non-spin-polarized r2SCAN+rVV10//rev-vdW-DF2 run on reaction AlH2(Me-amd)* → AlH(Me-amd)* + H* on IrAl(110), Me-amd: N,N'-dimethylacetamidinate (remark: the same calculation in rev-vdW-DF2 missed its lab check; these minima needn't be the lowest) finished: activation barrier of the forward step, referenced to the local minimum just before the saddle point = 0.173 eV, reverse barrier height measured from the first local minimum past the saddle point = 0.019 eV